gallium nitride (GaN), (Sc_Ga + F_i) complex, charge 0, spin 1/2, about Cs symmetry, nucleus: N with 4 Ga at 1.93 to 1.96 Å, 2.77 Å from the atom with the most spin by r2SCAN on HSE06 geometries (remark: this charge is never the stable one) => CQ(¹⁴N) 0.21 MHz, N↑ − N↓ in the atom's Voronoi cell 0.080 electrons
amorphous Ga2O3, O atom (bonded to 3 Ga; 2.95 Å from the defect) at interstitial H (charge +1; as a hydroxyl; nearest metals Ga at 2.4 Å, Ga at 2.4 Å, Ga at 2.6 Å, Ga at 2.7 Å and Ga at 3.4 Å) by r2SCAN (remark: such values missed their lab check; a learned potential made the glass) => ¹⁷O C_Q 6.22 MHz, EFG asymmetry parameter η 0.30
[Pb(H2PO4)(H2O)4]⁺(aq) + H2O(aq) ⇌ [Pb(HPO4)(H2O)5](aq) + H⁺(aq), ligand, in any protonation state: phosphate by ωB97M-V/SMD//B3LYP-D4 with 12 explicit outer waters (remark: this method missed its lab check; the method's mean absolute error on like measurements is 1.6 log units) => pKa (25 °C) 1.8, standard molar Gibbs energy of reaction at 25 °C 10.0 kJ/mol
(2×1)-reconstructed Ge(100) carrying one Cl on every dimer atom, removal of one surface atom as GeCl(g), 1.28 nm² cell by RPBE//r2SCAN+rVV10 (remark: not checked against measurements; an upper bound) => removal energy at the easiest site found, with any ligands taken from the surface 3.36 eV
silica (SiO2) in P4_12_12, α-cristobalite structure, in shear on (011) along [100], other stresses relaxed by r2SCAN => τ_true(γ = 1.4%) 0.50 GPa, τ_true(γ = 3.5%) 1.24 GPa, τ_true(γ = 7%) 2.46 GPa, τ_true(γ = 10.5%) 3.64 GPa, τ_true(γ = 14%) 4.80 GPa, τ_true(γ = 17.5%) 5.94 GPa
prereaction complex for gas-phase formation of Ta(NH2)4F and HF from Ta(NH2)3F2 and NH3 by protonolysis, singlet by r2SCAN-D4//ωB97X-D3(BJ) (remark: not checked against measurements) => enthalpy change from the free reactants at 298 K -62.1 kJ/mol
BN in F-43m, Mg on B's site, in its lowest form at each charge by HSE06 (remark: not checked against measurements) => lowest eigenvalue of the elastic dipole tensor in charge state 0 (positive for lattice expansion) 21.6 eV, intermediate eigenvalue of the elastic dipole tensor in charge state 0 (positive for lattice expansion) 26.7 eV, highest principal component of the elastic dipole tensor, P_max (charge state 0, positive for expansion of the host) 26.7 eV
Al2O3(1-102) (α phase) with a hydroxylated surface of 4.1 terminal and 4.1 bridging OH per square nanometre, etch step *Al + *OH + HF(g) + NH3(g) → *Al-F + H2O(g) + NH3(g) (HF turning OH into H2O, with NH3 as the proton's relay), 1.22 nm² cell by rev-vdW-DF2//r2SCAN+rVV10 (remark: not checked against measurements; a better way to the gas may need less) => combined desorption energy of the two volatile products 2.54 eV
an As vacancy with added 2 F near the interface of Al2O3 on As-terminated GaAs(001), 0.7 Å into the GaAs from interface 1, the upper As-terminated (001) face of GaAs against Al2O3 by HSE06 (remark: one site in one model; a metastable level; this method missed its lab check) => trap energy ET − EV for the 0/-1 transition, with respect to the GaAs valence band 0.67 eV
A-lanthanum oxide, Bi_La defect, net spin 0 μB at charge 0 and 1 μB at charge -1, in a metastable form at charge 0 by DD-r2SCAN (remark: one charge is never the lowest (negative U); such values missed their lab check) => vertical absorption energy for exciting an electron from the defect at charge -1 to the conduction band 3.07 eV
single interstitial Co atom in a-GeSe, charge 0, mean over cells' lowest sites by r2SCAN (remark: this method missed its lab check; a learned potential made the glass; an electronic state is unsure) => separation of the cobalt atom from its closest neighbor 2.29 angstrom
gallium arsenide (GaAs), Fe_i defect, charge +1, spin 3/2, about C3v symmetry, nucleus: Fe with 4 Ga at 2.56 to 2.62 Å and 6 As at 2.78 to 2.89 Å, part of the defect and with the most spin by HSE06 (remark: transition-metal guests' couplings missed their lab check; the orbital term is left out, and may be large) => ⁵⁷Fe hyperfine principal value of smallest magnitude -10.9 MHz, ⁵⁷Fe hyperfine principal value of intermediate magnitude -18.3 MHz, largest-magnitude principal value of the ⁵⁷Fe hyperfine tensor -18.3 MHz, core contribution to A_iso(⁵⁷Fe) -31.0 MHz
a-In–Ga–Zn–O with cation ratio In:Ga:Zn = 2:3:1, In atom (neighbours O at 2.05, 2.06, 2.14, 2.24, 2.48 and 2.55 Å; nearest metal Ga at 3.05 Å; 2.73 Å from the defect) at interstitial H (charge +1; as a hydroxyl; nearest metals Zn at 2.3 Å, Ga at 2.6 Å, In at 2.6 Å, In at 2.7 Å and Ga at 2.9 Å) by LAK on r2SCAN geometries (remark: such values missed their lab check, which had only other elements; a learned potential made the glass) => quadrupole coupling constant C_Q of ¹¹⁵In 176 MHz, EFG asymmetry parameter η 0.65
hydroxylated monoclinic ZrO2(-111), with 4.5 bridging OH per nm², reaction O-H* + Zr(MeCp)2Me(OMe) → O-Zr(MeCp)2(OMe)* + CH4 (first ligand exchange), 1.33 nm² cell by r2SCAN+rVV10 => ΔZPE (adsorbed reactants → transition state) -0.14 eV, ZPE contribution to the barrier height measured from the separated reactants -0.11 eV, change in zero-point energy from isolated reactants to isolated products -0.05 eV
amorphous GeO2, reaction Ge-O + HBr → Ge-Br + H-O of one molecule with one Ge-O bond, at one 1.75 Å bond picked for a low transition state, with the attacked Ge bonded to 4 O, and the leaving O to 2 Ge at an angle of 127° to the bond by transition-state theory on r2SCAN+rVV10 (remark: not checked against measurements; a learned potential made the glass; the highest of 2 saddles; no tunnelling or back reaction) => log10 of the pre-exponential factor in s⁻¹ at 900 °C, including the zero-point contribution 11.9
amorphous InGaZnO4 (cooled at 3 K/ps), O atom (bonded to 1 In and 3 Zn; 3.12 Å from the defect) at an O vacancy holding two H (charge 0; as two H on metals; the missing O was bonded to 2 In and 2 Zn; nearest metals In at 2.0 Å, Zn at 2.0 Å, Zn at 2.2 Å, In at 2.7 Å and Ga at 3.3 Å) by LAK on r2SCAN geometries (remark: such values missed their lab check; a learned potential made the glass; the sign means little, as η is near 1) => ¹⁷O C_Q -2.37 MHz
amorphous gallium-zinc oxide (1:5 Ga:Zn), Zn atom (bonded to 4 O; 3.96 Å from the defect) at an O vacancy holding one H (charge -1; as H on metal; the missing O was bonded to 2 Ga and 1 Zn; nearest metals Ga at 1.4 Å, Ga at 1.6 Å, Zn at 1.7 Å, Zn at 3.2 Å and Zn at 3.3 Å) by r2SCAN (remark: not checked against measurements; a learned potential made the glass; it may ionize in a larger cell; metals trap two of the electrons, and in HSE06 such forms are almost never as stable as charge +1; without the cell's charged background, about 0.2 eV higher per unit of positive charge; with the core hole its sign may differ) => Zn 1s binding energy shift in the initial-state approximation, relative to the Zn mean in the pristine film 0.00 eV, initial-state Zn 1s core-level binding energy shift relative to the same atom in the defect-free structure -0.03 eV
m-hafnium oxide, (Zr_Hf + Cu_i) complex, charge +2, spin 1/2, about C1 symmetry, nucleus: O with 1 Cu at 1.91 Å and 3 Hf at 2.15 to 2.21 Å, 1.91 Å from the atom with the most spin by DD-PBE0 on HSE06 geometries => isotropic ¹⁷O HFCC -38.9 MHz, ¹⁷O anisotropic HFCC A_aniso (A∥ = A_iso + 2A_aniso) -16.7 MHz, ¹⁷O quadrupole coupling constant -3.33 MHz, N↑ − N↓ in the atom's Voronoi cell 0.092 electrons
Si(110), with one F on each top Si atom, etch step (*Si)(*SiF)SiF2 + H2O(g) → (*Si)SiF2(OH) + *SiHF (H2O breaking the Si-Si chain bond; once the site has reacted with 1 F2), 1.25 nm² cell by r2SCAN+rVV10 => d(Si–O) of the new bond in the product 1.61 angstrom, d(Si–H) of the new bond in the product 1.46 angstrom
bare Ru(0001), surface Ru atom (bonded to H and 9 Ru, and to C of the adsorbate; level with the adsorbate-free surface's top heavy atom; one of 2 alike) beside intact adsorbed Hf(MeCp)2Me(OMe), coverage 0.63 per nm² by RPBE ΔSCF on r2SCAN+rVV10 geometries (remark: its lab check passed, but had no case like this; partly dissociated, with a bond stretched by over 18%; at best metastable, as a reacted form is lower) => binding energy of the Ru 3d5/2 photoemission line (zero at the Fermi level, calibrated using one measured line) 279.69 eV, Ru 3d5/2 relative binding energy (substrate line set to zero) -0.30 eV
vapor-phase conversion of Nb(CH3)3Cl2 to Nb(N(CH3)2)(CH3)2Cl2 by ligand exchange with SiH3N(CH3)2 (byproduct SiH3CH3) by ωB97M-V//ωB97X-D3(BJ) (remark: not checked against measurements) => ΔH‡(298 K) relative to separated reactants on the singlet surface 79.4 kJ/mol
the reaction Mo(HBr)(NH)Br* → Mo(NH)Br* + HBr* on Mo/N-terminated β-Mo2N(001) by r2SCAN+rVV10//rev-vdW-DF2 (remark: the same calculation in rev-vdW-DF2 missed its lab check; the program warned about an electronic state) => Ea from the adsorbed reactant 0.65 eV
ordered Hf0.5Zr0.5O2 in Pc, (F_O + W_Hf) complex, polar orthorhombic phase, Hf and Zr in alternate (001) planes, charge +1, spin 1, on the O site with 2 Hf and 1 Zr at a mean 2.11 Å, about C1 symmetry, nucleus: O with 1 W at 2.06 Å, 1 Hf at 2.15 Å and 2 Zr at 2.18 to 2.29 Å, 2.06 Å from the atom with the most spin by HSE06 => ¹⁷O principal hyperfine coupling constant (smallest in magnitude) 1.13 MHz, ¹⁷O HFC principal value Aii (second largest in magnitude) -4.54 MHz, ¹⁷O principal hyperfine coupling constant (largest in magnitude) 5.70 MHz, core contribution to the ¹⁷O Fermi contact term 1.50 MHz
gaseous ReI5, name: rhenium pentaiodide by CCSD(T)//ωB97X-D3(BJ) (remark: not checked against measurements) => AEA 3.82 eV
copper (Cu) in Fm-3m, ordered alloy formed by replacing 1 out of every 16 Cu atoms with Si, neutral Cu15Si cell of symmetry Im-3m, in tension along [110], other stresses relaxed by r2SCAN => E_strain at tensile strain ε = 1% 0.5 meV atom⁻¹, E_strain at tensile strain ε = 2.5% 3.0 meV atom⁻¹, E_strain at tensile strain ε = 5% 9.9 meV atom⁻¹, E_strain at tensile strain ε = 6.2% 14.1 meV atom⁻¹, E_strain at tensile strain ε = 6.9% 16.2 meV atom⁻¹, E_strain at tensile strain ε = 7.5% 18.4 meV atom⁻¹
single interstitial Ir atom in a-LaAlO3, charge -1, mean over cells' lowest sites by r2SCAN (remark: this method missed its lab check; a learned potential made the glass) => separation of the iridium atom from its closest neighbor 2.03 angstrom
3C-silicon carbide in F-43m, Ag_Si defect, 3C polytype, charge 0, spin 3/2, about Td symmetry, nucleus: Si with 4 C at 1.85 to 1.89 Å, 3.12 Å from the atom with the most spin, mean of 12 alike by PBEsol on HSE06 geometries => N↑ − N↓ in the atom's Voronoi cell 0.018 electrons
a-In–Ga–Zn–O with cation ratio In:Ga:Zn = 5:1:6, O atom (bonded to 1 In, 1 Ga and 2 Zn; 2.90 Å from the defect) at interstitial H (charge -1; as H on metal; nearest metals In at 1.8 Å, Ga at 2.2 Å, Zn at 2.6 Å, Zn at 2.7 Å and Ga at 2.9 Å) by r2SCAN (remark: such values missed their lab check; a learned potential made the glass; usually not the lowest form at this charge) => ¹⁷O C_Q -1.82 MHz, EFG asymmetry parameter η 0.77
thermal ALD of Ir on Ir(211) from Ir(C2H4)2(acac), then H2O, doses: 10 Pa for 2 s then 100 Pa for 10 s, with 5 s purges, acac: acetylacetonate by a mean-field microkinetic model on optB88-vdW//rev-vdW-DF2 (worse than guessing on published processes) (remark: this model missed its lab check; every site acts as a step edge in the model; the model has no sink for the precursor's carbon, so any that stays limits growth; no growth of Ir, with solid C favoured; that may be false, as this functional puts deposition too far uphill) => net Ir GPC at 100 °C 0.00 atoms/nm²
diffusion of the pair of substitutional Al and a vacancy on Si sites along the (112)[1-10] symmetric tilt grain boundary in C11b MoSi2 by RPBE (remark: not checked against measurements) => migration energy barrier in the [1-10] direction 1.75 eV, migration energy barrier in the [11-1] direction 2.53 eV, minimum migration barrier over directions, relative to the bulk value 1.19 eV, migration barrier in the easiest direction minus the bulk's, plus the segregation energy -0.62 eV
a-In–Ga–Zn–O with cation ratio In:Ga:Zn = 1:4:1, Ga atom (with a share of the trapped electrons; neighbours O at 1.93, 1.93 and 1.94 Å; nearest metal Zn at 2.47 Å; 1.46 Å from the defect) at an O vacancy (charge 0; the missing O was bonded to 2 Ga and 1 Zn; nearest metals Zn at 1.3 Å, Ga at 1.5 Å, Ga at 2.9 Å, Ga at 3.2 Å and Ga at 3.3 Å) by r2SCAN ΔSCF (remark: not checked against measurements; a learned potential made the glass) => gallium 2p core-level binding energy minus its mean value in the film without defects -0.14 eV
CH3I* → CH3* + I*, Al/Cu-terminated η2-CuAl(001), axes b < c < a by rev-vdW-DF2 => TS C···I distance (bond cleavage) 2.52 angstrom, magnitude of the TS imaginary frequency with the slab atoms held fixed 329 1/cm, net adsorbate charge at the transition state from Bader analysis -0.47 e, ZPVE correction to the forward barrier height -0.05 eV